First-principles data

With optB88-vdW//r2SCAN+rVV10, we obtain for the reaction HfCl4 → HfCl3* + Cl* at a full inhibitor layer of diethyl disulfide (bound by Et2S2 → 2 C2H5S*; 2.5 per nm²), less one molecule per cell, on pristine Ru(0001) (A = 1.57 nm² per cell) (remark: not checked against measurements; from a constrained structure, not a true saddle; the inhibitors move aside, over an unknown barrier) an energy of the transition state with respect to the separated reactants of -2.46 eV, an activation barrier from the adsorbed state of 0.25 eV and an inhibitor-induced shift in transition-state energy (inhibited minus uninhibited surface, each at its best site) of -0.22 eV. With HSE06-D3(BJ)//r2SCAN+rVV10, we obtain for the reaction [C2H6N]* + MoCl5 → Cl* + [C2H6N]MoCl4* at a full inhibitor layer of (dimethylamino)trimethylsilane (bound by SiMe3(NMe2) → SiC3H9* + C2H6N*; 0.8 per nm²) on bare noncrystalline HfO2 (A = 1.19 nm² per cell) (remark: not checked against measurements; from a constrained structure, not a true saddle; one patch of a glass that a learned potential made; the true top may be higher) an energy of the transition state with respect to the separated reactants of -1.43 eV and an activation barrier from the adsorbed state of 2.11 eV. Calculations on the reaction MoCl5 → MoCl4* + Cl* at a full inhibitor layer of 3-hexyne (bound by hexyne → C6H9* + ½ H2; 2.7 per nm²), less one molecule per cell, on bare Cu(111) (1.48 nm² cell) with r2SCAN+rVV10 (remark: not checked against measurements; an unconfirmed saddle; the inhibitors move aside, over an unknown barrier) yield an energy of the transition state with respect to the separated reactants of -3.52 eV, an activation barrier from the adsorbed state of 0.21 eV and an inhibitor-induced shift in transition-state energy (inhibited minus uninhibited surface, each at its best site) of 0.05 eV. With rev-vdW-DF2//r2SCAN+rVV10, we obtain for the reaction [C4H9O]* + Ru(tmm)(CO)3 → [C4H9O]Ru(tmm)(CO)2* + CO (Ru(tmm)(CO)3 = tricarbonyl(trimethylenemethane)ruthenium) at a full inhibitor layer of butanal (bound by butanal + H* → C4H9O*; 3.0 per nm²), less one molecule per cell, on monoclinic ZrO2(-111), hydroxylated (4.5 bridging OH per nm²) (A = 1.33 nm² per cell) (remark: not checked against measurements; an unconfirmed saddle) an energy of the transition state with respect to the separated reactants of 1.18 eV and an activation barrier from the adsorbed state of 1.96 eV. Calculations on the reaction [C4H11O2Si]* + Mo(CO)6 → [C4H11O2Si]Mo(CO)5* + CO at a full inhibitor layer of butyltrihydroxysilane (bound by Si(nBu)(OH)3 + H* → SiC4H11O2* + H2O; 2.8 per nm²) on amorphous SiO2 with 4.1×10¹⁴ OH/cm² (A = 1.45 nm² per cell) with ωB97M-V//r2SCAN+rVV10 (remark: not checked against measurements; an unconfirmed saddle; one patch of a glass that a learned potential made; the slab has a lower form) yield an energy of the transition state with respect to the separated reactants of 0.65 eV and an activation barrier from the adsorbed state of 1.37 eV. Calculations on the reaction [C5H7O2]* + Mo(NMe2)4 → NMe2* + [C5H7O2]Mo(NMe2)3* (Mo(NMe2)4 = tetrakis(dimethylamido)molybdenum) at a full inhibitor layer of acetylacetone (enol) (bound by Hacac → C5H7O2* + ½ H2; 3.3 per nm²), less one molecule per cell, on bare Mo(110) (1.54 nm² cell) with optB88-vdW//r2SCAN+rVV10 (remark: not checked against measurements; an unconfirmed saddle; the reference layer relaxed to a lower form) yield an energy of the transition state with respect to the separated reactants of 2.50 eV and an activation barrier from the adsorbed state of 3.63 eV. Calculations on the reaction O-H* + Ru(EtCp)2 → O-Ru(EtCp)* + EtCpH (Ru(EtCp)2 = bis(ethylcyclopentadienyl)ruthenium) at a full inhibitor layer of ethanol (bound by EtOH + OH* → C2H5O* + H2O; 5.4 per nm²) on amorphous Al2O3 with 7.2×10¹⁴ OH/cm² (A = 1.11 nm² per cell) with rev-vdW-DF2//r2SCAN+rVV10 (remark: not checked against measurements; a higher saddle may lie on the way; from a constrained structure, not a true saddle; one patch of a glass that a learned potential made; the slab has a lower form) yield an energy of the transition state with respect to the separated reactants of 3.87 eV, an activation barrier from the adsorbed state of 4.53 eV and an inhibitor-induced shift in transition-state energy (inhibited minus uninhibited surface, each at its best site) of 2.93 eV. Calculations on the reaction N-H* + MoO2Cl2 → N-MoO2Cl* + HCl at a full inhibitor layer of trichloro(propyl)silane (bound by Si(nPr)Cl3 + H* → SiC3H7Cl2* + HCl; 2.6 per nm²), less one molecule per cell, on non-crystalline Si3N4 with 4.3 surface NH2 and 4.3 surface NH per square nanometer (A = 1.16 nm² per cell) with optB88-vdW//r2SCAN+rVV10 (remark: not checked against measurements; from a constrained structure, not a true saddle; its edge-sharing tetrahedra may be unusually reactive; one patch of a glass that a learned potential made; the slab has a lower form) yield an energy of the transition state with respect to the separated reactants of 0.32 eV and an activation barrier from the adsorbed state of 1.03 eV. With optB88-vdW//r2SCAN+rVV10, we obtain for the reaction Mo(NtBu)2(NMe2)2 → Mo(NtBu)(NMe2)2* + NtBu* (Mo(NtBu)2(NMe2)2 = bis(tert-butylimido)bis(dimethylamido)molybdenum) at a full inhibitor layer of pyridine (bound by pyridine → C5H4N* + ½ H2; 4.7 per nm²), less one molecule per cell, on pristine W(110) (A = 1.48 nm² per cell) (remark: not checked against measurements; from a constrained structure, not a true saddle; the inhibitors move aside, over an unknown barrier) an energy of the transition state with respect to the separated reactants of 4.13 eV, an activation barrier from the adsorbed state of 5.37 eV and an inhibitor-induced shift in transition-state energy (inhibited minus uninhibited surface, each at its best site) of 8.63 eV. With rev-vdW-DF2 on r2SCAN+rVV10 geometries, we obtain for the reaction Si-Si + H2O → Si-OH + H-Si of one molecule with one Si-Si bond in Si52N56H16 model of Si-rich a-SiN:H with 13% hydrogen content (breaking one 2.6 Å bond picked to give a low-energy transition state, where the target Si bonds to 2 N and 2 Si and the outgoing Si to 1 N and 3 Si, making angles of 109°, 112° and 126° with the bond being broken) (remark: barely checked against measurements; the glass is a bond-switching model; probably about 0.2 eV too low, to judge by coupled cluster on molecules) an energy of the transition state with respect to the separated reactants (free molecule and glass) of 0.29 eV and a reaction barrier measured from the molecule's most stable state beside the bond of 0.96 eV. Calculations on the reaction P-O + NH3 → P-NH2 + H-O of one molecule with one P-O bond in PSG with a 1:8 P:Si atomic ratio (modeled as Si32P4O74) (for cleavage of one typical 1.56 Å bond between the P under attack (bound to 4 O) and the departing O (bound to 1 P and 1 Si, bond angle 143°)) with r2SCAN+rVV10 (remark: barely checked against measurements; the glass is a bond-switching model; probably about 0.2 eV too low, to judge by coupled cluster on molecules; the highest of 2 saddles; the H passes by way of another atom; a higher saddle may lie on the way) yield an energy of the transition state with respect to the separated reactants (free molecule and glass) of 1.45 eV. With HSE06-D3(BJ)//r2SCAN+rVV10, we obtain for the etch step (*Si)2(*SiI)SiI + I(g) → (*Si)2SiI2 + *SiI• (I• breaking the Si-Si dimer bond) on Si(100) 2×1 with both atoms of every dimer bearing one I (surface area of 1.18 nm² per cell) (remark: this method missed its lab check on barriers; a higher saddle may lie on the way; includes the strain of a crowded layer; semilocal DFT tends to lower or remove radicals' barriers; the saddle may be that of another motion; without the halogen atom's spin-orbit coupling) an ETS − E_separated reactants of 0.71 eV. With optB88-vdW//r2SCAN+rVV10, we obtain for the reaction O-H* + Ru(tmm)(CO)3 → O-Ru(CO)3(tmm·H)* (Ru(tmm)(CO)3 = tricarbonyl(trimethylenemethane)ruthenium) at a full inhibitor layer of trimethoxy(propyl)silane (bound by Si(nPr)(OMe)3 + H* → SiC5H13O2* + CH4O; 1.8 per nm²), less one molecule per cell, on TiN(111) surface with a full O monolayer at bulk-continuation N sites, one in three O present as O-H (A = 1.62 nm² per cell) (remark: not checked against measurements; from a constrained structure, not a true saddle) an energy of the transition state with respect to the separated reactants of -0.66 eV, an activation barrier from the adsorbed state of 0.33 eV and an inhibitor-induced shift in transition-state energy (inhibited minus uninhibited surface, each at its best site) of -1.30 eV. Calculations on the reaction Ru(tmm)(CO)3 → C7H5O3Ru* + H* (by C-H scission; Ru(tmm)(CO)3 = tricarbonyl(trimethylenemethane)ruthenium) at a full inhibitor layer of aniline (bound by aniline → aniline*; 1.8 per nm²) on pristine Pt(111) (A = 1.67 nm² per cell) with rev-vdW-DF2//r2SCAN+rVV10 (remark: not checked against measurements; the inhibitors move aside, over an unknown barrier; the top may be a constrained point on the way into the layer) yield an energy of the transition state with respect to the separated reactants of 0.19 eV and an inhibitor-induced shift in transition-state energy (inhibited minus uninhibited surface, each at its best site) of 2.51 eV. With r2SCAN on r2SCAN+rVV10 geometries, we obtain for the reaction Si-OH + HCl → Si-Cl + H2O of one molecule with one Si-OH bond in amorphous SiO2 with one OH group to six Si (modelled as Si36O75H6) (lowest found in a search over such bonds) (remark: barely checked against measurements; the glass is a bond-switching model; probably about 0.2 eV too low, to judge by coupled cluster on molecules) an energy of the transition state with respect to the separated reactants (free molecule and glass) of 0.88 eV. Calculations on the reaction Si-C + NH3 → Si-NH2 + H-C of one molecule with one Si-C bond in amorphous SiOCN with 11% H (modelled as Si40O40N18C10H14) (lowest found in a search over such bonds) with r2SCAN+rVV10 (remark: barely checked against measurements; the glass is a bond-switching model; probably about 0.2 eV too low, to judge by coupled cluster on molecules) yield an energy of the transition state with respect to the separated reactants (free molecule and glass) of 0.21 eV. With rev-vdW-DF2//r2SCAN+rVV10, we obtain for the reaction Ru(EtCp)* + H2 → RuH(EtCp)* + H* (with that H on an atom that held the fragment) on amorphous Ta2O5 with 4.7 OH per nm², carrying the product of O-H* + Ru(EtCp)2 → O-Ru(EtCp)* + EtCpH (1.27 nm² cell) (remark: not checked against measurements; one patch of a glass that a learned potential made; the slab has a lower form) an energy of the transition state with respect to the separated reactants of 0.82 eV and a reaction energy from the separated reactants to the adsorbed products of 0.27 eV. Calculations on the reaction Si-O + H2O → Si-OH + H-O of one molecule with one Si-O bond in Si27C18O45H54 model of organosilicate glass (SiCOH) with a methyl-to-silicon ratio of 2:3 (for one 1.61 Å Si–O bond chosen for its low-energy transition state, attacked Si coordinated by 4 O, leaving O by 2 Si, Si–O–Si angle 133°) with PBE0-D3(BJ) on r2SCAN+rVV10 geometries (remark: barely checked against measurements; the glass is a bond-switching model; probably about 0.2 eV too low, to judge by coupled cluster on molecules) yield an energy of the transition state with respect to the separated reactants (free molecule and glass) of 1.00 eV and a reaction barrier measured from the molecule's most stable state beside the bond of 1.11 eV. With rev-vdW-DF2 on r2SCAN+rVV10 geometries, we obtain for the reaction Si-O + NH3 → Si-NH2 + H-O of one molecule with one Si-O bond in amorphous phase of MgSiO3 (at one 1.56 Å bond picked for a low transition state and for a low product, with the attacked Si bonded to 4 O, and the leaving O to 1 Si and 1 Mg at an angle of 135° to the bond) (remark: barely checked against measurements; a learned potential made the glass; other bonds change too; probably about 0.2 eV too low, to judge by coupled cluster on molecules; the search is unsure in glasses with a metal; the attacked bond doesn't fully break; a higher saddle may lie on the way) an energy of the transition state with respect to the separated reactants (free molecule and glass) of 0.42 eV. With PBE0-D3(BJ) on r2SCAN+rVV10 geometries, we obtain for the reaction Si-CH3 + H2O → Si-OH + CH4 of one molecule with one Si-CH3 bond in amorphous hydrogenated silicon carbonitride (a-SiCN:H) containing 39 at.% hydrogen (Si36N22C28H54 model) (attack at the Si of one SiN2C2 unit, 1.87 Å bond picked for low saddle-point energy, leaving C attached to 3 H and 1 Si at 109°, 110° and 114° to this bond) (remark: barely checked against measurements; the glass is a bond-switching model; probably about 0.2 eV too low, to judge by coupled cluster on molecules) an energy of the transition state with respect to the separated reactants (free molecule and glass) of 1.47 eV and a reaction barrier measured from the molecule's most stable state beside the bond of 2.00 eV. Calculations on the reaction O-H* + HfCl4 → O-HfCl3* + HCl at a full inhibitor layer of 3-hexyne (bound by hexyne + H* → C6H11*; 2.7 per nm²) on amorphous MoO3 with 4.1 OH per nm² (a model of molybdenum's native oxide) (1.46 nm² cell) with rev-vdW-DF2//r2SCAN+rVV10 (remark: not checked against measurements; from a constrained structure, not a true saddle; one patch of a glass that a learned potential made; the products lie above the transition state) yield an energy of the transition state with respect to the separated reactants of 0.03 eV and an inhibitor-induced shift in transition-state energy (inhibited minus uninhibited surface, each at its best site) of 0.52 eV.